Simulation summary

Hf2 O7 Sc2 (C2/m) by DFT (PBEsol) (remark: without LO-TO splitting) → maximum zone-center phonon frequency (no LO-TO splitting) 924 cm-1